Computed values

1. oxygen interstitial close to the amorphous HfO<sub>2</sub>/amorphous InGaZn<sub>4</sub>O<sub>7</sub> interface, 1.6 Å into the amorphous HfO2 from interface 2, bonded to 1 O at charge +2, bonded to 1 Hf + 1 In + 2 Zn at charge -2, Fermi level at the VBM of amorphous InGaZn4O7, against O2 molecules: HSE06 (remark: one site in one model; the defect moves or rebonds away from this site; its depth differs with its charge; not checked against measurements) formation energy (charge -1) 2.87 eV, formation energy (charge -2) 4.86 eV
2. amorphous indium zinc oxide with an atomic In:Zn ratio of 1:1, nearest metal to an H on metal at an O vacancy holding one H (charge -1; with two electrons trapped on metals): HSE06 ΔSCF on r²SCAN geometries (remark: not checked against measurements; a learned potential made the glass; most sites may ionize in a larger cell; some sites aren't minima in HSE06; most sites are probably less stable than at charge +1) scatter (1σ) of the core-level In 3d binding-energy shift (over 5 sites where that is In) 0.32 eV, scatter (1σ) of the core-level Zn 2p binding-energy shift (over 12 sites where that is Zn) 0.29 eV
3. amorphous In-Ga oxide (In:Ga = 1:2), O atom (bonded to 1 In and 2 Ga; 3.60 Å from the defect) at an O vacancy (charge +2; the missing O was bonded to 2 In and 1 Ga; nearest metals In at 1.6 Å, Ga at 2.6 Å, In at 2.6 Å, Ga at 3.1 Å and Ga at 3.6 Å): HSE06 on r²SCAN geometries (remark: such values missed their lab check; a learned potential made the glass; includes a lasting rearrangement of the glass) quadrupole coupling C_Q of ¹⁷O 5.66 MHz
4. Fe(C<sub>3</sub>H<sub>4</sub>N<sub>2</sub>)<sub>2</sub>(OH)(H<sub>2</sub>O)<sub>3</sub>²⁺ (aq), octahedral, sextet, ligand bound by 2 ring N, protonated at ring N ×2; ligand, in any protonation state: imidazole: ωB97M-V/SMD//B3LYP-D4 with 12 explicit outer waters total intrinsic atomic orbital charge on the outer waters 0.45 e
5. amorphous indium gallium zinc oxide with an atomic ratio of In:Ga:Zn = 2:1:2, In atom (bonded to 6 O; to 5 O without the defect; 2.70 Å from the defect) at interstitial H (charge -1; as a hydroxyl; nearest metals Zn at 2.6 Å, Zn at 2.7 Å, In at 2.7 Å, Ga at 3.0 Å and Zn at 3.2 Å): r²SCAN (remark: such values missed their lab check, which had only other elements; a learned potential made the glass; it may ionize in a larger cell; metals trap two of the electrons, and in HSE06 such forms are almost never as stable as charge +1; includes a lasting rearrangement of the glass) quadrupole coupling C_Q of ¹¹⁵In -235 MHz, field-gradient asymmetry η 0.47
6. low quartz (SiO<sub>2</sub>), complex of a tin substitutional on silicon and a hafnium substitutional on silicon, charge +1, spin 1/2, about C1 symmetry, nucleus: Si with 4 O at 1.61 to 1.62 Å, 4.74 Å from the atom with the most spin: r²SCAN on HSE06 geometries net spin on the atom (in its Voronoi cell) 0.000 electrons
7. TiN(111) (1 ML NH on the next-layer N sites), band of the Mo-Cl stretch of Cl bonded to Mo (mixed with the antisymmetric Ti-N stretch of N bonded to Mo and three Ti; one mode per cell) at the reacting site after the step N-H* + MoO2Cl2 → N-MoO2Cl* + HCl, 0.9 nm² cell: rev-vdW-DF2 (remark: not checked against measurements; an idealized termination; the product may have lower forms) infrared intensity (per cell, field normal to the surface) 7.8 km/mol
8. amorphous indium gallium zinc oxide with an atomic ratio of In:Ga:Zn = 1:1:2, O atom (bonded to 2 Ga and 1 Zn; 3.12 Å from the defect) at interstitial H (charge -1; as H on metal; nearest metals Zn at 1.7 Å, Ga at 1.7 Å, Zn at 2.6 Å, Ga at 3.2 Å and In at 3.3 Å): r²SCAN (remark: such values missed their lab check; a learned potential made the glass; usually not the lowest form at this charge; includes a lasting rearrangement of the glass; the sign means little, as η is near 1) quadrupole coupling C_Q of ¹⁷O -3.03 MHz, field-gradient asymmetry η 0.99
9. CoSi (P2<sub>1</sub>3, #198), interstitial phosphorus, most stable site, P takes a site of Si and pushes that atom out, P next to 6 Co and 2 Si, one Si atom moved from its own site to a site of Co, host Co displaced off the lattice sites, P taken from P2 gas: RPBE on rescaled r²SCAN geometries (remark: not checked against measurements) solution energy (without zero-point energy) 4.62 eV, solution energy (with zero-point energy from r2SCAN) 4.67 eV
10. ferroelectric orthorhombic HfO<sub>2</sub>, complex of interstitial hydrogen and a titanium substitutional on hafnium, charge -3, spin 1, about C1 symmetry, nucleus: Hf with 7 O at 2.04 to 2.28 Å, 3.51 Å from the atom with the most spin: DD-PBE0 on HSE06 geometries (remark: hardly checked against measurements for such a metal; the electron may be partly the host's own; the isotropic part lacks core polarization) isotropic ¹⁷⁷Hf hyperfine coupling a 2.33 MHz, axial ¹⁷⁷Hf hyperfine coupling b (A∥ = a + 2b) 0.13 MHz
11. amorphous gallium zinc oxide with an atomic Ga:Zn ratio of 5:1, O atom (bonded to 2 Ga and 1 Zn at 1.82 to 2.00 Å) (the higher in coupling of 2 such), defect-free, quenched sample 8: r²SCAN (remark: such values missed their lab check; a learned potential made the glass) quadrupole coupling C_Q of ¹⁷O 5.69 MHz, field-gradient asymmetry η 0.23
12. amorphous Ga-Zn oxide (Ga:Zn = 1:2), O atom (bonded to 1 Ga and 2 Zn; 2.35 Å from the defect) at interstitial H (charge +1; as a hydroxyl; nearest metals Ga at 2.5 Å, Zn at 2.6 Å, Zn at 2.7 Å, Ga at 2.8 Å and Zn at 3.0 Å): r²SCAN (remark: not checked against measurements; a learned potential made the glass; includes a lasting rearrangement of the glass; without the cell's charged background, about 0.2 eV higher per unit of positive charge; with the core hole its sign may differ) initial-state O 1s binding-energy shift (relative to its element's mean in the defect-free film) -0.22 eV, initial-state O 1s binding-energy shift (relative to the same atom without the defect) 0.10 eV
13. a shorted capacitor of tetragonal (P4mm) PbTiO3 (001) between Pt(001) electrodes, 17 cation planes thick, ending in TiO2, fcc Pt strained to fit the film, abrupt single-domain model, with Al in place of all the outermost cations at its top interface, polarized toward the top interface: PBEsol on r²SCAN+rVV10 geometries (remark: not checked against measurements; carriers spilled into the film in r2SCAN+rVV10, so barriers and fields reflect a pinned band edge, not the interface) shift of the top interface's electron barrier from the stoichiometric interface's -0.31 eV
14. beta-Ga2O3 (C2/m), Be on Ga's site next to Zr on Ga's site, charge +1, spin 1/2, on the Ga site with 4 O at a mean 1.84 Å and the Ga site with 6 O at a mean 2.00 Å, about C1 symmetry, nucleus: Be with 4 O at 1.60 to 1.87 Å, part of the defect, 1.87 Å from the atom with the most spin: PBEsol on HSE06 geometries isotropic ⁹Be hyperfine coupling a 2.58 MHz, axial ⁹Be hyperfine coupling b (A∥ = a + 2b) -0.76 MHz, quadrupole coupling eQVzz/h of ⁹Be 0.79 MHz, net spin on the atom (in its Voronoi cell) -0.007 electrons
15. SiH<sub>3</sub>N(CH<sub>3</sub>)<sub>2</sub>* → SiH<sub>2</sub>N(CH<sub>3</sub>)<sub>2</sub>* + H* on Si-terminated IrSi(011) (b < a < c) with 7.6 Cl nm⁻² preadsorbed, 1.57 nm² cell: harmonic transition-state theory on RPBE//rev-vdW-DF2 (remark: the layer rearranges into a higher form than its reference, and a lower one may exist; any barrier to entering the layer is left out; may be too fast, as any rise to the separated fragments isn't counted) log10 of the reaction probability per collision from the gas (300 °C, if the layer doesn't block it) -26.6
16. [Cu(H<sub>2</sub>PO<sub>2</sub>)(H<sub>2</sub>O)<sub>2</sub>] dissolved in water, distorted T-shaped, singlet, ligand bound by 1 O; ligand, in any protonation state: hypophosphite: ωB97M-V/SMD//B3LYP-D4 with no outer waters Wiberg bond order from Cu to the ligand's O 0.23, lowest Wiberg bond order from Cu to water 0.06, highest Wiberg bond order from Cu to water 0.17
17. O vacancy in amorphous In–Ga–Zn–O with a cation ratio In:Ga:Zn of 3:2:1, 174-atom sample no. 6: r²SCAN (remark: a learned potential made the glass; not checked against measurements) mean energy over all O sites, relative to the most stable form found (charge +2, each only locally relaxed) 1.66 eV
18. hexagonal GaN, complex of a gallium vacancy defect and a scandium substitutional on gallium, in its lowest form at each charge: r²SCAN (remark: not checked against measurements) transition level above valence band (-1/-2) 1.37 eV, pressure coefficient of the transition level's height above the valence band (-1/-2) 3 meV/GPa, pressure coefficient of the transition level's depth below the conduction band (-1/-2) 32 meV/GPa
19. amorphous Ga-Zn oxide (Ga:Zn = 1:1), O atom (bonded to 2 Ga and 1 Zn; 3.98 Å from the defect) at interstitial H (charge +1; as a hydroxyl; nearest metals Ga at 2.4 Å, Ga at 2.5 Å, Zn at 2.8 Å, Zn at 2.8 Å and Ga at 3.0 Å): LAK on r²SCAN geometries (remark: such values missed their lab check; a learned potential made the glass) quadrupole coupling C_Q of ¹⁷O 4.78 MHz
20. initially bare amorphous InGaZnO<sub>4</sub>, then with 7.7 HF per nm² added, recoil ejection of H2O from the surface, kick along the outward normal to the group H2O as a whole, which has 1 O-Zn bond to the surface and whose O lies 0.65 Å below the highest atom, 1.16 nm² cell at 0 K, one trajectory after a recoil of 1.765 eV: r²SCAN molecular dynamics (remark: may be off, as the trajectory didn't conserve energy well; a learned potential made the glass) gain in potential energy (at 133.3 fs) 1.36 eV, gain in potential energy (at 158.8 fs) 1.39 eV
21. hydroxylated MgO(111), with 13.1 bridging OH per nm², reaction O-H* + Ti(NMe2)4 → O-Ti(NMe2)3* + HNMe2 (first ligand exchange), 0.91 nm² cell: HSE06-D3(BJ)//r²SCAN+rVV10 calculated gap of the thin slab with its surface states (before the step) 3.84 eV, highest occupied level of the slab (before the step, relative to vacuum) -4.51 eV, lowest unoccupied level of the slab (before the step, relative to vacuum) -0.67 eV, calculated gap of the thin slab with its surface states (after the step, with any gaseous product gone) 3.87 eV, highest occupied level of the slab (after the step, with any gaseous product gone, relative to vacuum) -5.07 eV, lowest unoccupied level of the slab (after the step, with any gaseous product gone, relative to vacuum) -1.19 eV
22. luzonite Ga<sub>0.75</sub>Al<sub>0.25</sub>As, chromium substitutional on aluminum, an ordered alloy: r²SCAN with HSE06 band edges (remark: this method missed its lab check on levels) zero phonon line (hole capture at charge -1) 0.96 eV, relaxation energy (hole capture at charge -1) 0.14 eV, mean phonon energy (hole capture at charge -1) 21 meV, lower bound on the Huang Rhys factor (hole capture at charge -1) 6.7, classical barrier to nonradiative capture (hole capture at charge -1) 1.21 eV, emission width at 300 K (hole capture at charge -1) 0.21 eV
23. ordered Hf<sub>0.5</sub>Zr<sub>0.5</sub>O<sub>2</sub> (Pc, #7), complex of an yttrium substitutional on hafnium and an aluminum substitutional on zirconium, polar orthorhombic phase, Hf and Zr in alternate (001) planes, charge -1, spin 1/2, about C1 symmetry, nucleus: Zr with 7 O at 2.02 to 2.40 Å, 2.4 Å from the atom with the most spin: HSE06 (remark: this charge is never the stable one; the isotropic part is numerically unsure by about 3 MHz; the isotropic part lacks core polarization) principal ⁹¹Zr hyperfine value (smallest in size) 6.44 MHz, principal ⁹¹Zr hyperfine value (middle in size) 6.94 MHz, principal ⁹¹Zr hyperfine value (largest in size) 7.34 MHz
24. amorphous In-Ga oxide (In:Ga = 1:1), O atom (bonded to 3 In and 1 Ga; to 2 In and 1 Ga without the defect; 2.92 Å from the defect) at an O vacancy with one H 3.7 Å away (charge -1; as H on metal; the missing O was bonded to 1 In and 2 Ga; the metals nearest to the vacant site are In at 1.5 Å, In at 2.0 Å, In at 2.4 Å, In at 3.3 Å and Ga at 3.3 Å): LAK on r²SCAN geometries (remark: such values missed their lab check; a learned potential made the glass; it may ionize in a larger cell; metals trap two of the electrons, and in HSE06 such forms are almost never as stable as charge +1) quadrupole coupling C_Q of ¹⁷O 1.25 MHz